Simulation summary

Formula  Space group  System  Functional  Surface energy [J/m²]
Ga2AsTe  P-3m1  (0001) surface  r²SCAN+rVV10  0.1
Ba2HfSnS6  P21/c  (101) surface  r²SCAN+rVV10  0.5
PbMg8Si7F48  R-3  (10-14) surface  r2SCAN meta-GGA  0.9
CoAl3  Pnma  (011) surface, NSP calculation  r2SCAN meta-GGA  1.6